Hf2SnS4Te2 in P3m1
functional: rev-vdW-DF2
DOS within ~0.2 eV of E_F: 0.273 states/eV per atom

Al5P2As3 in Imm2
functional: DFT-r2SCAN
hole effective mass (harmonic mean over directions): 0.408 m0

GaAlAs2 in P-4m2, +5.4% shear strain between [100] and [001]
functional: GW (G0W0@PBE)
computed VBM–CBM gap: 1.4 eV

W2Mo2Se3Te5 in Cm
functional: rev-vdW-DF2
ΔE_f: -0.3 eV/atom

FeCoPdMn in I-4m2
functional: DFT-PBEsol
V/N: 12 A^3/atom

Ca2RuCuO6 in R3, on the lattice of Ca2RuAgO6
functional: HLE16
magnetic moment per atom: 0.1 μ_B/atom

PbTaNO2 in P4/mmm
functional: DFT-r2SCAN
V/N: 13 A^3/atom

Fe2Pt3Pd7 in C2/m
functional: HSE12s
computed VBM–CBM gap: 0.0 eV